Ge on Si's site next to Sn on Si's site in alpha-quartz SiO2 (P3221) (charge -1, spin 1/2, about C1 symmetry, nucleus: Ge with 4 O at 1.71 to 1.75 Å, part of the defect, 3.0 Å from the atom with the most spin) was studied in HSE (remark: a lower, rearranged state exists; the isotropic part lacks core polarization), where its principal HFCC A(⁷³Ge), smallest in magnitude equals 2.56 MHz, its intermediate-magnitude principal value of the ⁷³Ge hyperfine tensor equals 2.71 MHz and its largest-magnitude principal value of the ⁷³Ge hyperfine tensor equals 3.46 MHz.
Within r²SCAN+rVV10, a 2-atom Re cluster on the bare GaN(10-10) surface (remark: this method missed its lab check; reactions weren't searched for, so a lower one may exist) is found to have an energy of a surface-bond-breaking form relative to the ground-state intact form of -0.06 eV.
Within HSE06 on r²SCAN geometries, an O atom (bonded to 2 In and 1 Ga; 2.90 Å from the defect) at an O vacancy holding one H (charge +1; as H on metal; the missing O was bonded to 2 In and 1 Ga; nearest metals Ga at 1.9 Å, In at 2.1 Å, In at 2.7 Å, In at 3.3 Å and In at 3.5 Å) in amorphous In-Ga oxide (In:Ga = 2:1) (remark: such values missed their lab check; a learned potential made the glass) is found to have a ¹⁷O C_Q of 4.89 MHz.
Within RPBE//rev-vdW-DF2, the reaction Rh(C2H4)2(acac)* → Rh(CH3C(O)CHC(CH2)O)(C2H4)2* + H* on Rh(111) precovered with 15.9 Si per nm² (1.57 nm² cell, acac: acetylacetonate) (remark: the reactant is unbound in this method, so this means little) is found to have an Ea from the adsorbed reactant of 2.05 eV.